Computed values

[rev-vdW-DF2] CH2C(O)CHC(CH2)O adsorbed on Mo(321): q_Bader(ads) = -1.91 e, work function shift on adsorption at 1 adsorbate per 1.11 nm² = -0.11 eV, highest adsorbate normal-mode frequency (harmonic approximation) = 3078 1/cm
[RPBE] germanium dangling bond back-bonded to three germanium atoms near the interface of GeO2 with Ge(001), 1.5 Å into the Ge from interface 2, total charge 0, reaction: Ge-H → bare Ge + H in a nearby bond (remark: one path at one site in one model; may include a change elsewhere in the stack; more than one step, with one saddle converged; the products have a lower arrangement; not checked against measurements): activation energy of the reverse reaction = 0.43 eV
[r²SCAN-D4//ωB97X-D3(BJ)] gas-phase dissociative ionization e⁻ + ZnMe(StBu) → ZnMe⁺ + StBu + 2 e⁻ (remark: not checked against measurements): thermochemical threshold at 0 K = 10.85 eV
[r²SCAN+rVV10] 3-atom cluster of palladium on an α-cristobalite SiO2(101) slab terminated with 4.9 single silanols nm⁻², before reaction with the surface (remark: this method missed its lab check; rests on an intact structure that is metastable against reacting with the surface; the flat form isn't level): energy of the heaped or upright form less the flat-lying form = -0.08 eV
[LAK on r²SCAN geometries] a-InGaZnO (In:Ga:Zn = 2:3:1), Ga atom (bonded to 5 O; 3.50 Å from the defect) (the lower in coupling of 2 such) at an O vacancy (charge 0; the missing O was bonded to 1 In and 2 Ga; nearest metals Ga at 1.5 Å, Ga at 1.5 Å, In at 2.3 Å, Ga at 2.7 Å and Ga at 3.5 Å) (remark: such values missed their lab check; a learned potential made the glass): C_Q (e²qQ/h) of ⁷¹Ga = -18.1 MHz
[PBE0-D3(BJ)/SMD//B3LYP-D4 with 12 explicit outer waters] aqueous equilibrium [VOCl(OH)(H2O)3]⁺ + Cl⁻ + H⁺ ⇌ [VOCl2(H2O)3]⁺ + H2O (remark: not checked against measurements, and ωB97M-V/SMD's mean absolute error on binding constants is 1.8 log units): logarithm of the equilibrium constant (log_10 K) at 25 °C = -7.2
[r²SCAN+rVV10] glassy SiO_x at x = 1.5 (Si44O66 structural model), reaction Si-Si + NH3 → Si-NH2 + H-Si of one molecule with one Si-Si bond, at one 2.42 Å bond picked for a low transition state, with the attacked Si bonded to 2 O and 2 Si, and the leaving Si to 2 O and 2 Si at angles of 102°, 111° and 117° to the bond, at the transition state (remark: the glass is a bond-switching model): net Bader charge of the silicon atom under attack = 2.10 e, Bader charge on the leaving Si atom = 1.53 e, Bader charge of the nitrogen from the molecule = -1.53 e, AIM charge on the hydrogen atom being transferred = 0.33 e
[LAK on r²SCAN geometries] a-InGaZnO (In:Ga:Zn = 4:1:1), In atom (bonded to 5 O; 3.84 Å from the defect) at an O vacancy (charge +2; the missing O was bonded to 1 In, 1 Ga and 2 Zn; nearest metals In at 2.3 Å, Zn at 2.4 Å, Zn at 2.5 Å, Ga at 3.1 Å and Zn at 3.2 Å) (remark: such values missed their lab check, which had only other elements; a learned potential made the glass; includes a lasting rearrangement of the glass): C_Q(¹¹⁵In) = 87 MHz
[rev-vdW-DF2] Sn-substitutional Bi in freestanding ML 1T-SnS2 (remark: such values missed their lab check): (2+/+) level relative to the valence band maximum = -0.72 eV, (2+/+) level's depth below the conduction band minimum = 2.21 eV, ε(+2/+1) vs. vacuum = -7.67 eV, (+/0) level relative to the valence band maximum = 0.05 eV, (+/0) level's depth below the conduction band minimum = 1.43 eV, ε(+1/0) vs. vacuum = -6.89 eV
[r²SCAN+rVV10//rev-vdW-DF2] ligand dissociation step on Al-terminated gamma-TiAl(110) (Al(CH3CH(CH2)CH3)F2* → AlF2* + CH3CH(CH2)CH3*) (remark: the same calculation in rev-vdW-DF2 missed its lab check; the slab's lower magnetic state isn't used; the top lies below the separated reactants or products): intrinsic activation energy of the surface step, from the adsorbed reactant = 0.59 eV, transition-state energy referenced to the vapor-phase reactant = -1.71 eV
[r²SCAN molecular dynamics] clean Pt(111) surface, one impact of a neutral 14.3 eV Xe atom, 45° off-normal incidence, aimed along a line 1.40 Å from one top-layer Pt atom and 1.12 Å from another, substrate temperature 0 K, depths relative to the highest substrate atom, negative above it (remark: one trajectory, not a mean): rise in potential energy 313.9 fs into the simulation = 2.91 eV
[ωB97X-D3(BJ)] the gas-phase ligand exchange Ir(acac)(CO)2 + AlCl3 → IrCl(CO)2 + Al(acac)Cl2, acac: acetylacetonate: interatomic distance R(Ir-Cl) of the newly created bond in the first product = 2.23 Å, Mayer bond index for the Ir-Cl bond formed in the first product = 0.98, Hirshfeld partial charge on the Ir atom of the first product = 0.11 e, d(Al–O) of the new bond in the second product = 1.80 Å, Mayer bond order between the newly bonded Al and O atoms in the second product = 1.56, charge on the aluminum centre in the second product by Hirshfeld partitioning = 0.47 e
[r²SCAN-D4//ωB97X-D3(BJ)] gaseous MnO3, name: manganese trioxide (remark: the double hybrid and the other functionals disagree): IE_v = 11.84 eV
[ωB97X-D3(BJ)] gas-phase oxidative addition of SiH2Cl2 to Mo(CO)5 to form Mo(SiH2Cl)Cl(CO)5: Mo Hirshfeld charge (product) = 0.24 e
[ωB97M-V//ωB97X-D3(BJ)] gaseous PdH2, name: palladium dihydride: proportion of Pd 4d character in the extra electron's orbital in the optimised anion structure = 37 %, proportion of H 1s character in the extra electron's orbital in the optimised anion structure = 31 %, proportion of Pd 5s character in the extra electron's orbital in the optimised anion structure = 23 %, added-electron orbital character not attributable to occupied free-atom shells (geometry-optimized anion) = 9 %, r.m.s. radius of the attached electron's orbital in the geometry-optimised anion = 1.7 Å
[r2SCAN] c-In2O3, Bi_In, most stable geometry for each charge state (remark: not checked against measurements): P_min (q = +2, E_F at VBM), lowest principal value of the elastic dipole tensor P_ij (P > 0 for expansion) = 4.4 eV, intermediate principal component of the defect elastic dipole in charge state +2, Fermi energy at the valence-band maximum, positive for a defect that expands the host = 4.4 eV, P_max(q = +2, E_F = E_VBM), largest eigenvalue of the elastic dipole tensor (positive = expansion) = 7.4 eV
[rev-vdW-DF2] subsurface interstitial O under the Al-terminated θ-CuAl2(001) surface, 1.4 O atoms/nm², most stable site up to 2.15 Å deep: largest atomic displacement in the host lattice = 0.27 Å, host strain energy E_strain = 0.36 eV
[r²SCAN+rVV10] amorphous SiBCN with 8% H (modelled as Si28B24N54C8H10), reaction Si-C + H2 → Si-H + H-C of one molecule with one Si-C bond, lowest found in a search over such bonds (remark: barely checked against measurements; the glass is a bond-switching model; this glass's gap and easiest reactions may be those of defects; probably about 0.2 eV too low, to judge by coupled cluster on molecules; the attacked bond doesn't fully break): barrier height ΔE‡ relative to the infinitely separated molecule and glass = 0.81 eV
[rev-vdW-DF2] a 4-atom Bi cluster on Si(100)-(2×1), with one H on each dimer atom, unreacted with the surface (remark: the same calculation in r2SCAN+rVV10 missed its lab check; the flat form isn't level): energy of the heaped or upright form less the flat-lying form = -1.74 eV
[HSE06-D3//r²SCAN+rVV10] AlMe2Cl adsorbed on fluorinated α-Al2O3(0001), with 5.1 terminal F and 5.1 bridging F per nm², molecular adsorption, coverage 0.73 nm⁻² (remark: not checked against measurements; counts from the monomer, though the vapour can be largely dimers): adsorption energy (negative if bound) = -1.79 eV
[TASK on r²SCAN geometries] β-phase Ga2O3 (C2/m) doped on O sites to H/(H + O) = 1.67 at.% (9.5×10²⁰ H atoms/cm³), periodic supercell, dopant charge state q = 0, site next to 3 Ga (1 on tetrahedral sites), undoped r2SCAN cell parameters, site point group m, SOC not included (remark: not checked against measurements; another form is close in energy, and other methods may prefer it): Fermi level position above the conduction band edge of the undoped host in the rigid-band approximation (RBA) at the same electron count = 0.971 eV, rigid-band density of states at the Fermi level of the undoped host at the same electron concentration = 1.8e+21 per eV per cm³
[r²SCAN+rVV10] isolated Ru adatom on a pseudomorphic Mo monolayer on Ta(110) (remark: the added element's arrangement is assumed): place-exchange energy with a surface atom = -0.050 eV
[HSE06-D3(BJ)//r²SCAN+rVV10] otherwise H-terminated Si(110), reaction GeH3* → GeH* + H2(g) (elimination from an adsorbed fragment; the group's H leaves with one of its own H atoms) at two bonded surface atoms (Ge-GeH3 and Ge-H), cell cross-section 1.25 nm² parallel to the surface (remark: not checked against measurements; a higher saddle may lie on the way; the saddle covers only part of the step; the surface rearranged as it relaxed): activation energy = 1.79 eV, E_a,rev (from adsorbed products) = 0.39 eV
[r²SCAN-D4//ωB97X-D3(BJ)] gas-phase dissociative ionization e⁻ + HNsBu2 → CH3CH2CH(CH3)NHC(CH3)CH2CH3 + H⁺ + 2 e⁻, parent molecule: di-sec-butylamine: thermochemical threshold at 0 K = 17.17 eV
[r²SCAN+rVV10//rev-vdW-DF2] reaction Al(C2H5)(acac)* → Al(acac)* + C2H5* on Al/Co-terminated CoAl(110), acac: acetylacetonate (remark: the same calculation in rev-vdW-DF2 missed its lab check; the program warned about an electronic state; the slab's lower magnetic state isn't used): intrinsic activation energy of the surface step, from the adsorbed reactant = 0.70 eV
[r²SCAN+rVV10] single Ni atom on freestanding 1H-WS2 monolayer with two adjacent S vacancies in the top S layer, as adsorbed, bottom-side approach: Bader charge of Ni = 0.40 e, Hirshfeld spin population of Ni, N↑ − N↓ = 0.00 μ_B, total magnetic moment = 0 μ_B, r_min(Ni–S) = 2.10 Å, r_min(Ni–W) = 2.52 Å
[r²SCAN+rVV10] one Ne atom on unsupported pristine single-layer graphene (remark: bonds of the sheet break open): ΔZPVE at the translocation transition state (free gas as reference) = 0.062 eV
[RPBE] isolated Ag adatom at a close-packed step edge of Cu(100) (remark: the same calculation in r2SCAN+rVV10 missed its lab check on metal adatoms): step-foot adsorption energy, E_ads = E(slab+atom) − E(slab) − E(atom) = -2.156 eV
[r2SCAN] a-InGaZnO (In:Ga:Zn = 5:1:6), In atom (bonded to 5 O; to 6 O without the defect; 2.25 Å from the defect) at an O vacancy (charge +2; the missing O was bonded to 4 In; nearest metals In at 1.8 Å, In at 2.2 Å, In at 2.2 Å, In at 2.8 Å and In at 3.6 Å) (remark: not checked against measurements; a learned potential made the glass; includes a lasting rearrangement of the glass; without the cell's charged background, about 0.2 eV higher per unit of positive charge; with the core hole its sign may differ): In 1s binding energy shift without final-state effects, relative to the In average in the defect-free film = 0.26 eV, In 1s BE shift (initial state only, same atom, defective minus pristine) = 0.10 eV
[B3LYP-D4/C-PCM with no outer waters] [Cd(C3H4N2)(H2O)5]2+ in water, octahedral, singlet, ligand bound by 1 ring N, protonated at ring N; ligand, in any protonation state: imidazole: bond distance d(O–H) for the H with the most positive atomic charge = 0.971 Å, zero-point vibrational energy (ZPVE) = 504.9 kJ mol⁻¹, ligancy of Cd = 6
[HSE06 ΔSCF] Si3N4/GaN structure with polar interfaces, N atom (bonded to 2 Si at 1.61 to 1.64 Å with an angle of 142°; 2.7 Å from the defect's centre; 3.5 Å into the amorphous Si3N4 from the interface at the Ga face (0001) of GaN) at an N vacancy (charge 0; spin moment 1 μB; 5.1 Å into the amorphous Si3N4 from the interface at the Ga face (0001) of GaN) in a stack (remark: atoms' shifts narrowly missed their lab check; one small model of the interface; the mean of any spin-split line; includes a wider rearrangement of the stack; atoms move off their sites): N 1s core-level shift relative to the same atom in the defect-free structure = -2.05 eV
[HSE06] O-site N dopant in amorphous InGaZnO (In/Ga/Zn = 1/1/2), at an O site originally bonded to In at 2.04 Å, Zn at 2.07 Å, Zn at 2.10 Å, In at 2.17 Å, Fermi level at the conduction band minimum, against ½N2 and ½O2 (remark: a learned potential made the glass; not checked against measurements, and a related check on crystals missed; one site in one model): defect formation energy E^f[X^q] for q = +1 = 5.20 eV, defect formation energy E^f[X^q] for q = -1 = 3.59 eV